Computed values

Crystal; Space group; Case; Method; Remark; Density of states within about 0.4 eV of the Fermi level [states/eV per atom]
SnPtSe4; P-3m1; Fe substituting for Sn, 1 in 4; DFT-LDA; doubtful; 0.317
HfNbN2; P-6m2; -; GGA-PBEsol; -; 0.347